Computed values

Task: estimate the GFN1-xTB (tight binding) result for a two-dimensional crystal of ordered MoSe1.75S0.25.
Answer: mean electron effective mass 0.59 electron masses

Q: What does PBE give for MgZrTa2O8 in Cm (+3% biaxial strain in the (001) plane)?
A: The mean electron effective mass is 1.58 electron masses.

Task: estimate the PBEsol result for GaB2Sb3 in Cc.
Answer: mean electron effective mass 0.28 electron masses

Task: estimate the LDA result for ScPb2NbO6 in Pmm2, #25 (remark: doubtful).
Answer: mean electron effective mass 0.91 electron masses

Q: What does PBE give for a sheet of Sb2SeTe2 (+0.75% biaxial strain in its plane)?
A: The mean electron effective mass is 0.10 electron masses.

Task: estimate the optB88-vdW result for ordered Sn0.25Ge0.75O2 in P2, #3 (uniaxial strain ε = -2% along [001]).
Answer: mean electron effective mass 0.18 electron masses

Task: estimate the PBEsol result for RbMgInP2 in P-4m2, #115.
Answer: mean electron effective mass 0.19 electron masses

Task: estimate the PBEsol result for La2ScAlO6 in I4/m, #87.
Answer: mean electron effective mass 0.68 electron masses

Q: What does GFN1-xTB (tight binding) give for a sheet of WMoSe4 (+1% biaxial strain in its plane)?
A: The mean electron effective mass is 0.54 electron masses.

Q: What does PBE give for YScO3 (yttrium scandate) in P63/mmc, #194 ((0001) plane strained biaxially by +3%, remaining dimensions unchanged)?
A: The mean electron effective mass is 1.00 electron masses.

Q: What does r2SCAN give for Ba2ZrTiO6 in Fm-3m (-0.5% uniaxial strain along [111]) (remark: doubtful: the result may have an error that comes from the set-up or the analysis)?
A: The mean electron effective mass is 0.66 electron masses.

Task: estimate the PBEsol+U result for Ta3VO10 in Amm2, #38 (remark: doubtful: the cell's symmetry or starting geometry may have kept it from a lower structure).
Answer: mean electron effective mass 1.31 electron masses

Task: estimate the LDA result for beta-TaNO ([100] axis strained by +1.5%, remaining dimensions unchanged).
Answer: mean electron effective mass 0.87 electron masses

Task: estimate the rev-vdW-DF2 result for Sc2Ge2Te5 in P-3m1, #164.
Answer: mean electron effective mass 0.49 electron masses

Task: estimate the rev-vdW-DF2 result for NaPF6 (sodium hexafluorophosphate) in Fm-3m, #225.
Answer: mean electron effective mass 0.67 electron masses

Task: estimate the LDA result for TiSiO4 (titanium orthosilicate) in Cmmm, #65.
Answer: mean electron effective mass 0.78 electron masses

Task: estimate the PBE result for Na4ZrCO6 in C2, #5.
Answer: mean electron effective mass 0.59 electron masses

Experimentally, TiO2 (anatase, I41/amd) has an electron mass of 1 m_e (single crystal).
Task: estimate the AM05 result for TiO2 (titanium dioxide) in P3121, #152.
Answer: mean electron effective mass 1.15 electron masses

Task: estimate the PBE result for GeSn2N4 in Pm.
Answer: mean electron effective mass 0.14 electron masses

Task: estimate the SCAN result for Se (selenium) in P3121, #152 (under biaxial strain of +1.5% in the (0001) plane).
Answer: mean electron effective mass 0.14 electron masses

Q: What does PBE+D3(BJ) give for GeSi3O8 in C2 (+1.6% biaxial strain in the (001) plane, other dimensions held)?
A: The mean electron effective mass is 0.58 electron masses.

Q: What does PBE+D2 give for Al4Sb3As in Amm2?
A: The mean electron effective mass is 0.09 electron masses.

Q: What does LDA+U give for Y2HfTiO7 in Cm, #8 (under biaxial strain of -1% in the (010) plane)?
A: The mean electron effective mass is 2.41 electron masses.

Q: What does PW91 give for GeSiO3 in Amm2, #38?
A: The mean electron effective mass is 0.57 electron masses.